Compound & Symmetry & System & Method & Remark & γ_surf [J/m^2] & experiment \\
\hline
In7AlAs8 (21-30) & #156 & - & r2SCAN+rVV10 & - & 0.66 & - \\
TiV4MnRu2 (1 0 0) & #123 & - & DFT (r2SCAN) & - & 2.85 & - \\
copper(I) hexafluoroarsenate (CuAsF6) & #12 & (1 1 -1) face & DFT (r2SCAN) & - & 0.14 & - \\
Ga2Hf5N3 (01-15) & #166 & - & DFT (r2SCAN) & - & 1.74 & - \\
Nb3Ir (3 2 1) & #223 & - & DFT (r2SCAN) & - & 2.87 & - \\
RbPtGa6 (1 1 1) & #123 & - & DFT (r2SCAN) & - & 0.75 & - \\
CoNiSi4 (01-12) & #166 & non-spin-polarized & DFT (r2SCAN) & - & 1.46 & - \\
As15Te2S16Br15 (1 0 -2) & #1 & - & r2SCAN+rVV10 & - & 0.28 & - \\
Li3LaSb2 (01-13) & #164 & - & DFT (r2SCAN) & - & 0.60 & - \\
Mg2Ni3Pt & P63/mmc & (0001) surface & DFT (r2SCAN) & - & 1.77 & - \\
vanadium(V) oxide (V2O5) & #85 & (0 0 1) face & DFT (r2SCAN) & - & 0.14 & - \\
BaSr3Te2Se2 (01-18) & #160 & - & DFT (r2SCAN) & - & 0.34 & - \\
Hf5Be2C4 & P63/mmc & (0001) surface & DFT (r2SCAN) & - & 2.11 & - \\
ScHf5Pd16Si7 (0 0 1) & #123 & - & DFT (r2SCAN) & - & 1.83 & - \\
CuVS3 (0 1 0) & #31 & - & DFT (r2SCAN) & - & 0.05 & - \\
Sc3S4 (0001) & #166 & - & r2SCAN+rVV10 & - & 0.14 & - \\
Tl2CdGeTe4 (1 1 0) & #121 & - & r2SCAN+rVV10 & may be polar & 0.54 & - \\
cadmium pyroniobate (Cd2Nb2O7) & #122 & (1 1 0) face & DFT (r2SCAN) & - & 1.39 & - \\
Nb2MoO8 (0 1 0) & #8 & - & DFT (r2SCAN) & - & 0.84 & - \\
SiBCP (11-20) & #160 & - & r2SCAN+rVV10 & - & 2.45 & - \\
ZnGa2SnN4 & Cmc21 & (100) surface & DFT (r2SCAN) & - & 1.54 & - \\
ZrBeSi (20-23) & #194 & - & DFT (r2SCAN) & - & 2.22 & - \\
KTl4In5Se10 (1 0 0) & #140 & - & r2SCAN+rVV10 & - & 0.34 & - \\
Ca7SnTe8F48 (0001) & #160 & - & DFT (r2SCAN) & perhaps lowered by a distortion & 0.36 & - \\
molybdenum(VI) oxide (MoO3) & #161 & (11-23) face & DFT (r2SCAN) & - & 0.59 & - \\
BeZrTe (0 1 0) & #63 & - & r2SCAN+rVV10 & - & 0.22 & - \\
Fe5AlB4 (1 0 1) & #47 & - & DFT (r2SCAN) & - & 2.39 & - \\
Zr4Tl2C3 & P-3m1 & (0001) surface & DFT (r2SCAN) & - & 0.50 & - \\
Be3TaN3 (11-20) & #187 & - & DFT (r2SCAN) & - & 2.59 & - \\
BaCuInS3 (1 0 1) & #33 & - & r2SCAN+rVV10 & may be polar & 0.63 & - \\
HfPtGe & P63mc & (10-13) surface & DFT (r2SCAN) & may be polar & 1.97 & - \\
hexagonal diamond silicon (10-10) & #194 & - & DFT (r2SCAN) & - & 1.36 & Si (Fd-3m): surface energy = 1.24 J/m² (single crystal, solid-vapour) \\